Within SevenNet-0 (machine-learned potential), Y incorporated on the Sc sublattice (Y_Sc) in cubic Laves phase Fe2Sc (1 in every 8 substituted) is found to have a substitutional energy of 0.9 eV.
Within PET-OMat-S (machine-learned potential), Ga incorporated on the Ge sublattice (Ga_Ge) (site 2 of 2) in GeSi7 [No. 6] (1 in every 4 substituted) is found to have a substitutional energy of 0.4 eV.
Within PET-OMAD-S+D3(BJ) (machine-learned potential), Si substituting for Ga in InGaS2 [R3m] (1 in 7) is found to have a substitutional energy of 1.1 eV.
O substituting for C in TaNb2CN2 [C2] (under +2.4% of biaxial strain in the (100) plane (on the ordered crystal's own axes), 1 in 4) was studied in SevenNet-l3i5 (machine-learned potential), where its substitutional energy equals -3.4 eV.
Within MACE-MPA-0 (machine-learned potential), Y incorporated on the Hf sublattice (Y_Hf) (4-fold site) in SnHf2SiO8 [No. 119] (1 in every 4 substituted) is found to have a substitutional energy of 2.1 eV.
Pt incorporated on the Ru sublattice (Pt_Ru) in IrRu [No. 166] (1 in every 16 substituted) was studied in r²SCAN, where its substitutional energy equals 0.0 eV.
Te incorporated on the As sublattice (Te_As) (8-fold site) in Zn4RbAs3 [No. 123] (1 in every 12 substituted) was studied in PBEsol+D3 (remark: doubtful: it includes the strain energy of another functional's geometry), where its substitutional energy equals 0.5 eV.
Within GGA-PBEsol, Pd substituting for Pt in PtAl2 [I4/mmm] (under +1% of biaxial strain in the (001) plane, 1 in 8) is found to have a substitutional energy of 0.8 eV.
Ga incorporated on the Ge sublattice (Ga_Ge) in GeSi2O6 [No. 5] (1 in every 4 substituted) was studied in PET-OMat-S (machine-learned potential), where its substitutional energy equals 1.2 eV.
Al incorporated on the Si sublattice (Al_Si) (site 3 of 3) in MoSi3C4 [No. 156] (1 in every 12 substituted) was studied in PET-OMAD-S (machine-learned potential), where its substitutional energy equals 1.2 eV.
O incorporated on the P sublattice (O_P) in NbAsP [No. 12] (1 in every 12 substituted) was studied in GGA-PBEsol, where its substitutional energy equals -0.4 eV.
Ga incorporated on the In sublattice (Ga_In) in InF3 [No. 167] (1 in every 8 substituted) was studied in GGA-PBEsol (remark: doubtful: it includes the strain energy of another functional's geometry), where its substitutional energy equals -0.5 eV.
Within SevenNet-l3i5 (machine-learned potential), O incorporated on the N sublattice (O_N) in TiN [No. 139] (-1% biaxial strain in the (001) plane, 1/16 doping) is found to have a substitutional energy of -1.3 eV.
Within GGA-PBEsol, Zn incorporated on the Ga sublattice (Zn_Ga) (site 1 of 2) in Al3Ga2InAs6 [No. 6] (1 in every 4 substituted) (remark: doubtful) is found to have a substitutional energy of 0.8 eV.
Within PET-OMat-S (machine-learned potential), Ba incorporated on the Sr sublattice (Ba_Sr) in Al4Sr [No. 139] (1 in every 5 substituted) is found to have a substitutional energy of 0.0 eV.
Sn incorporated on the Al sublattice (Sn_Al) in AlCu6Ir [No. 166] (1 in every 4 substituted) was studied in SCAN (remark: doubtful: it includes the strain energy of another functional's geometry), where its substitutional energy equals 1.4 eV.